Simulation summary

stannite Cu₂CdSiTe₄ in I4̄2m, -1% uniaxial strain parallel to [100] by PBEsol (remark: without LO-TO splitting) -> top zone-centre optical mode 350 1/cm